crystal & space group & theory & cell volume per atom [Å3/atom] \\
\hline
ordered Ba0.5Ca0.5RuO3 & P4/mmm & GGA-PBE & 12.6 \\